{"compound": "CdZn₇Te₈", "space_group": "P3m1, trigonal", "method": "DFT (PBEsol)", "elastic constant C13 [GPa]": 27.41, "elastic constant C33 [GPa]": 96.86, "elastic constant C44 [GPa]": 17.85, "Poisson's ratio (Hill average)": 0.304, "longitudinal speed of sound in a polycrystal [km/s]": 3.667, "transverse speed of sound in a polycrystal [km/s]": 1.946}
{"compound": "LaInGa", "space_group": "P3m1", "method": "DFT (PBEsol)", "elastic constant C13 [GPa]": 45.14, "elastic constant C33 [GPa]": 61.31, "elastic constant C44 [GPa]": 50.21, "Poisson's ratio (Hill average)": 0.232, "longitudinal speed of sound in a polycrystal [km/s]": 4.043, "transverse speed of sound in a polycrystal [km/s]": 2.390}
{"compound": "HfRhNiZn", "space_group": "I4̄m2, tetragonal", "method": "HSE06 hybrid DFT", "elastic constant C13 [GPa]": 155.0, "elastic constant C33 [GPa]": 238.0, "elastic constant C44 [GPa]": 91.18, "Poisson's ratio (Hill average)": 0.334, "longitudinal speed of sound in a polycrystal [km/s]": 4.775, "transverse speed of sound in a polycrystal [km/s]": 2.385}
{"compound": "AgSiAs", "space_group": "R3m, rhombohedral", "method": "DFT (PBEsol)", "elastic constant C13 [GPa]": 27.42, "elastic constant C33 [GPa]": 246.7, "elastic constant C44 [GPa]": 6.69, "Poisson's ratio (Hill average)": 0.325}
{"compound": "CaMgSe₂", "space_group": "R3̄m, rhombohedral", "method": "DFT (PBEsol)", "elastic constant C13 [GPa]": 36.13, "elastic constant C33 [GPa]": 102.8, "elastic constant C44 [GPa]": 39.22, "Poisson's ratio (Hill average)": 0.243, "longitudinal speed of sound in a polycrystal [km/s]": 5.108, "transverse speed of sound in a polycrystal [km/s]": 2.977}
{"compound": "BeHgCd₂S₄", "space_group": "R3m, rhombohedral", "method": "DFT (PBEsol)", "elastic constant C13 [GPa]": 50.51, "elastic constant C33 [GPa]": 132.8, "elastic constant C44 [GPa]": 17.15, "Poisson's ratio (Hill average)": 0.373, "longitudinal speed of sound in a polycrystal [km/s]": 4.072, "transverse speed of sound in a polycrystal [km/s]": 1.834}
{"compound": "BaNiZn", "space_group": "P-6m2", "method": "DFT (PBEsol)", "elastic constant C13 [GPa]": 32.18, "elastic constant C33 [GPa]": 63.32, "elastic constant C44 [GPa]": 22.08, "Drude plasma energy (mean over directions) [eV]": 3.632, "Drude plasma energy (in the basal plane) [eV]": 3.791, "Drude plasma energy (along c) [eV]": 3.292}
{"compound": "Ba₂SnS₃", "space_group": "P3̄m1, trigonal", "method": "DFT-LDA", "elastic constant C13 [GPa]": 44.85, "elastic constant C33 [GPa]": 77.65, "elastic constant C44 [GPa]": 42.45, "Poisson's ratio (Hill average)": 0.289, "longitudinal speed of sound in a polycrystal [km/s]": 4.374, "transverse speed of sound in a polycrystal [km/s]": 2.383}
{"compound": "calcium disulfide", "space_group": "I4/mcm, tetragonal", "method": "DFT (PBEsol)", "elastic constant C13 [GPa]": 26.19, "elastic constant C33 [GPa]": 106.8, "elastic constant C44 [GPa]": 34.71, "Poisson's ratio (Hill average)": 0.242, "longitudinal speed of sound in a polycrystal [km/s]": 6.284, "transverse speed of sound in a polycrystal [km/s]": 3.668}
{"compound": "Y₃LuO₆", "space_group": "P3m1, trigonal", "method": "DFT (PBEsol)", "elastic constant C13 [GPa]": 103.4, "elastic constant C33 [GPa]": 185.3, "elastic constant C44 [GPa]": 87.29, "Poisson's ratio (Hill average)": 0.354, "longitudinal speed of sound in a polycrystal [km/s]": 5.676, "transverse speed of sound in a polycrystal [km/s]": 2.698}
{"compound": "HfCoNiSi₂", "space_group": "I4̄m2, tetragonal", "method": "HSE06 hybrid DFT", "elastic constant C13 [GPa]": 127.2, "elastic constant C33 [GPa]": 294.2, "elastic constant C44 [GPa]": 113.9, "largest spin moment on one atom [μB]": 1.482, "Poisson's ratio (Hill average)": 0.260, "longitudinal speed of sound in a polycrystal [km/s]": 6.000}
{"compound": "AgNiGaAl", "space_group": "P4mm, tetragonal", "method": "DFT (PBEsol)", "elastic constant C13 [GPa]": 116.5, "elastic constant C33 [GPa]": 127.2, "elastic constant C44 [GPa]": 39.65, "Drude plasma energy (mean over directions) [eV]": 6.903, "Drude plasma energy (in the basal plane) [eV]": 6.834, "Drude plasma energy (along c) [eV]": 7.039}
{"compound": "VGeBi", "space_group": "I4mm, tetragonal", "method": "DFT (PBEsol)", "elastic constant C13 [GPa]": 51.65, "elastic constant C33 [GPa]": 99.42, "elastic constant C44 [GPa]": 42.00, "Poisson's ratio (Hill average)": 0.272, "longitudinal speed of sound in a polycrystal [km/s]": 3.928, "transverse speed of sound in a polycrystal [km/s]": 2.199}
{"compound": "YAgSe₂", "space_group": "P3̄m1, trigonal", "method": "DFT (PBEsol)", "elastic constant C13 [GPa]": 46.08, "elastic constant C33 [GPa]": 118.1, "elastic constant C44 [GPa]": 14.59, "Poisson's ratio (Hill average)": 0.353, "longitudinal speed of sound in a polycrystal [km/s]": 3.893, "transverse speed of sound in a polycrystal [km/s]": 1.857}
{"compound": "Nb₂MoRu", "space_group": "P4/mmm, tetragonal", "method": "DFT (PBEsol)", "elastic constant C13 [GPa]": 159.4, "elastic constant C33 [GPa]": 427.9, "elastic constant C44 [GPa]": 85.06, "Poisson's ratio (Hill average)": 0.316, "longitudinal speed of sound in a polycrystal [km/s]": 6.210, "transverse speed of sound in a polycrystal [km/s]": 3.221}
{"compound": "Fe4Al3Si", "space_group": "P4/mmm", "method": "r2SCAN meta-GGA", "remark": "doubtful: it relaxed to a cell whose proportions differ from the given one's by over 8%", "elastic constant C13 [GPa]": 106.9, "elastic constant C33 [GPa]": 219.1, "elastic constant C44 [GPa]": 136.1, "largest spin moment on one atom [μB]": 2.453, "Poisson's ratio (Hill average)": 0.244, "longitudinal speed of sound in a polycrystal [km/s]": 7.106}
{"compound": "Ba₂CaSbBr₂Cl", "space_group": "P4/mmm, tetragonal", "method": "HISS", "elastic constant C13 [GPa]": 8.36, "elastic constant C33 [GPa]": 78.98, "elastic constant C44 [GPa]": 10.83, "Poisson's ratio (Hill average)": 0.249, "longitudinal speed of sound in a polycrystal [km/s]": 3.602, "transverse speed of sound in a polycrystal [km/s]": 2.083}
{"compound": "Mg2SeTe", "space_group": "R-3m", "method": "HSE06 hybrid DFT", "elastic constant C13 [GPa]": 32.21, "elastic constant C33 [GPa]": 109.4, "elastic constant C44 [GPa]": 38.03, "Poisson's ratio (Hill average)": 0.230, "longitudinal speed of sound in a polycrystal [km/s]": 4.869, "transverse speed of sound in a polycrystal [km/s]": 2.882}
{"compound": "Cs2NaTaSe4", "space_group": "I-42m", "method": "vdW-DF3-opt1", "elastic constant C13 [GPa]": 5.31, "elastic constant C33 [GPa]": 44.80, "elastic constant C44 [GPa]": 3.12, "Poisson's ratio (Hill average)": 0.338}
{"compound": "D022 TaPt₃", "space_group": "I4/mmm, tetragonal", "method": "DFT (PBEsol)", "elastic constant C13 [GPa]": 233.6, "elastic constant C33 [GPa]": 420.5, "elastic constant C44 [GPa]": 157.7, "Drude plasma energy (mean over directions) [eV]": 4.570, "Drude plasma energy (in the basal plane) [eV]": 4.277, "Drude plasma energy (along c) [eV]": 5.106}
{"compound": "Sr2SBr2", "space_group": "R-3m", "method": "rVV10", "elastic constant C13 [GPa]": 14.07, "elastic constant C33 [GPa]": 28.53, "elastic constant C44 [GPa]": 9.33, "Poisson's ratio (Hill average)": 0.278}
{"compound": "HfZrAu₂", "space_group": "P4mm, tetragonal", "method": "DFT (PBEsol)", "elastic constant C13 [GPa]": 119.3, "elastic constant C33 [GPa]": 221.8, "elastic constant C44 [GPa]": 86.88, "Poisson's ratio (Hill average)": 0.307, "longitudinal speed of sound in a polycrystal [km/s]": 4.073, "transverse speed of sound in a polycrystal [km/s]": 2.150}
{"compound": "strontium zinc oxide", "space_group": "P3₁21, trigonal", "method": "HISS", "elastic constant C13 [GPa]": 76.33, "elastic constant C33 [GPa]": 145.7, "elastic constant C44 [GPa]": 38.24, "Poisson's ratio (Hill average)": 0.347, "longitudinal speed of sound in a polycrystal [km/s]": 5.532, "transverse speed of sound in a polycrystal [km/s]": 2.675}
{"compound": "AgCuZnSiTe₄", "space_group": "I4̄, tetragonal", "method": "HSE03+SOC", "elastic constant C13 [GPa]": 38.59, "elastic constant C33 [GPa]": 65.44, "elastic constant C44 [GPa]": 27.89, "Poisson's ratio (Hill average)": 0.309, "longitudinal speed of sound in a polycrystal [km/s]": 3.666, "transverse speed of sound in a polycrystal [km/s]": 1.929}
{"compound": "ZnBe₄SSe₄", "space_group": "I4̄m2, tetragonal", "method": "DFT (PBEsol)", "elastic constant C13 [GPa]": 56.86, "elastic constant C33 [GPa]": 127.3, "elastic constant C44 [GPa]": 59.99, "Poisson's ratio (Hill average)": 0.247, "longitudinal speed of sound in a polycrystal [km/s]": 5.776, "transverse speed of sound in a polycrystal [km/s]": 3.346}
{"compound": "SrNiZnGa", "space_group": "R3m, rhombohedral", "method": "HSE06 hybrid DFT", "elastic constant C13 [GPa]": 17.76, "elastic constant C33 [GPa]": 86.86, "elastic constant C44 [GPa]": 9.00, "Poisson's ratio (Hill average)": 0.320, "longitudinal speed of sound in a polycrystal [km/s]": 3.947, "transverse speed of sound in a polycrystal [km/s]": 2.031}
{"compound": "LaBiO₂I₂", "space_group": "P4mm, tetragonal", "method": "DFT (PBEsol)", "elastic constant C13 [GPa]": 10.92, "elastic constant C33 [GPa]": 16.83, "elastic constant C44 [GPa]": 9.20, "Poisson's ratio (Hill average)": 0.223, "longitudinal speed of sound in a polycrystal [km/s]": 2.656, "transverse speed of sound in a polycrystal [km/s]": 1.586}
{"compound": "RbNiSe₂", "space_group": "I4̄m2, tetragonal", "method": "HSE06 hybrid DFT", "elastic constant C13 [GPa]": 14.95, "elastic constant C33 [GPa]": 37.19, "elastic constant C44 [GPa]": 14.32, "Poisson's ratio (Hill average)": 0.257, "longitudinal speed of sound in a polycrystal [km/s]": 3.455, "transverse speed of sound in a polycrystal [km/s]": 1.977}
{"compound": "CaTlSeI", "space_group": "R3m, rhombohedral", "method": "DFT-LDA", "elastic constant C13 [GPa]": 21.16, "elastic constant C33 [GPa]": 45.95, "elastic constant C44 [GPa]": 16.05, "Poisson's ratio (Hill average)": 0.293}
{"compound": "SrTiGe", "space_group": "P4/nmm, tetragonal", "method": "DFT (PBEsol)", "elastic constant C13 [GPa]": 9.24, "elastic constant C33 [GPa]": 18.07, "elastic constant C44 [GPa]": 18.21, "largest spin moment on one atom [μB]": 0.092, "Poisson's ratio (Hill average)": 0.165, "longitudinal speed of sound in a polycrystal [km/s]": 3.407}
{"compound": "Cd₂Zn₅S₇", "space_group": "R3m, rhombohedral", "method": "DFT (PBEsol)", "elastic constant C13 [GPa]": 46.73, "elastic constant C33 [GPa]": 136.6, "elastic constant C44 [GPa]": 23.02, "Poisson's ratio (Hill average)": 0.330, "longitudinal speed of sound in a polycrystal [km/s]": 4.936, "transverse speed of sound in a polycrystal [km/s]": 2.486}
{"compound": "MgAg2SiS4", "space_group": "I-4", "method": "HSE06 hybrid DFT", "elastic constant C13 [GPa]": 51.34, "elastic constant C33 [GPa]": 74.29, "elastic constant C44 [GPa]": 23.71, "Poisson's ratio (Hill average)": 0.358, "longitudinal speed of sound in a polycrystal [km/s]": 4.726, "transverse speed of sound in a polycrystal [km/s]": 2.224}